Simulation summary

gaseous CF3CN, name: trifluoroacetonitrile; binary-encounter-Bethe (BEB) theory on G0W0 levels//ωB97X-D3(BJ) (remark: not checked against measurements); electron-impact ionization rate constant (Maxwellian EEDF, T_e = 2 eV) 2.1e-17 m³/s; electron-impact ionization rate constant (Maxwellian EEDF, T_e = 3 eV) 3.5e-16 m³/s; electron-impact ionization rate constant (Maxwellian EEDF, T_e = 5 eV) 4e-15 m³/s; electron-impact ionization rate constant (Maxwellian EEDF, T_e = 10 eV) 3.2e-14 m³/s
gaseous Mg(NH2)2, name: diamidomagnesium; binary-encounter-Bethe (BEB) theory on G0W0 levels//ωB97X-D3(BJ) (remark: not checked against measurements); electron-impact ionization rate constant (Maxwellian EEDF, T_e = 2 eV) 5e-16 m³/s; electron-impact ionization rate constant (Maxwellian EEDF, T_e = 3 eV) 3.2e-15 m³/s; electron-impact ionization rate constant (Maxwellian EEDF, T_e = 5 eV) 1.7e-14 m³/s; electron-impact ionization rate constant (Maxwellian EEDF, T_e = 10 eV) 7.3e-14 m³/s